DFT results

Task: estimate the DFT-r2SCAN result for an O vacancy near the interface of amorphous HfO2 on amorphous Al2O3 (1.9 Å into the amorphous HfO2 from interface 1, at a site bonded to 3 Hf) (remark: one site in one model; a metastable level in HSE06; the same calculation in HSE06 missed its lab check).
Answer: thermodynamic transition level ε(+1/0) relative to the valence band maximum of amorphous HfO₂ 3.24 eV

Q: What does DFT-HSE06 give for an O vacancy with 2 N in place of 2 O beside it near the interface of amorphous HfO2 on amorphous SiO2 (1.2 Å into the amorphous HfO2 from interface 1) (remark: one site in one model; this method missed its lab check)?
A: The thermodynamic transition level ε(-1/-2) relative to the valence band maximum of amorphous HfO₂ is 4.28 eV.